Q: What does r2SCAN-L give for SnTe2 (I4/mcm) (on the lattice of PbTe2)?
A: The electronic density of states near the Fermi level (within about 0.2 eV) is 0.086 states/eV per atom.

Task: estimate the r2SCAN result for PdNi3Si2 (#187) (lattice fixed to that of CoNi3Si2).
Answer: electronic density of states near the Fermi level (within about 0.2 eV) 0.495 states/eV per atom

Task: estimate the HSE06 result for Hf2Pd3Au4 (#12).
Answer: electronic density of states near the Fermi level (within about 0.2 eV) 0.236 states/eV per atom

Task: estimate the SG4 result for La5TlSe4 (#87).
Answer: electronic density of states near the Fermi level (within about 0.2 eV) 0.480 states/eV per atom

Q: What does LDA (VWN) give for Ti2MnIr2CoAl2 (#115)?
A: The electronic density of states near the Fermi level (within about 0.2 eV) is 0.341 states/eV per atom and the largest on-site spin moment is 0.000 μ_B.

Task: estimate the r2SCAN result for CuMgSe2 (#36).
Answer: electronic density of states near the Fermi level (within about 0.2 eV) 0.457 states/eV per atom

Task: estimate the PBEsol result for CeCo2Al3 (P6/mmm).
Answer: electronic density of states near the Fermi level (within about 0.2 eV) 1.349 states/eV per atom, spin polarization P close to the Fermi level 5.55 %, largest on-site spin moment 0.200 μ_B, Voigt–Reuss–Hill shear modulus 60.93 GPa, Hill-averaged Young's modulus 157.5 GPa and stiffness matrix element C11 182.4 GPa

Task: estimate the r2SCAN-L result for Zr2Hf2Ge3 (#12).
Answer: electronic density of states near the Fermi level (within about 0.2 eV) 0.498 states/eV per atom

Task: estimate the r2SCAN result for TaPt2Ni (#59).
Answer: electronic density of states near the Fermi level (within about 0.2 eV) 0.501 states/eV per atom, Voigt–Reuss–Hill shear modulus 99.86 GPa, Hill-averaged Young's modulus 266.8 GPa, ν_H 0.336, polycrystalline longitudinal sound velocity 4.729 km s⁻¹ and aggregate shear-wave velocity V_S 2.351 km s⁻¹

Task: estimate the r2SCAN result for Al2B2P3Sb (#156) (lattice fixed to that of Al2B2P3As).
Answer: electronic density of states near the Fermi level (within about 0.2 eV) 0.222 states/eV per atom

Task: estimate the PBEsol result for Co4PtNi4 (#139) (+2.4% uniaxial strain parallel to [100]).
Answer: electronic density of states near the Fermi level (within about 0.2 eV) 0.981 states/eV per atom, spin polarization P close to the Fermi level -61.62 %, largest on-site spin moment 1.689 μ_B, energy difference ΔE with respect to the unstrained lattice 5.410 meV/atom and σ (uniaxial, tension positive) 6.348 GPa

Q: What does BEEF-vdW give for V2GaB (#194) (lattice fixed to that of V2GaC)?
A: The electronic density of states near the Fermi level (within about 0.2 eV) is 0.347 states/eV per atom.

Q: What does r2SCAN-L give for Sc6AlGaO2 (#69)?
A: The electronic density of states near the Fermi level (within about 0.2 eV) is 0.557 states/eV per atom.

Q: What does MS1 give for Ta5Pd2 (#139) (+1.2% uniaxial strain parallel to [100])?
A: The electronic density of states near the Fermi level (within about 0.2 eV) is 0.832 states/eV per atom.

Task: estimate the r2SCAN result for Sc2GeSe (#63) (lattice fixed to that of Sc2SiSe).
Answer: electronic density of states near the Fermi level (within about 0.2 eV) 0.410 states/eV per atom

Task: estimate the r2SCAN result for CoNi3S4 (#215).
Answer: electronic density of states near the Fermi level (within about 0.2 eV) 0.585 states/eV per atom, spin polarization P close to the Fermi level 51.67 % and largest on-site spin moment 1.455 μ_B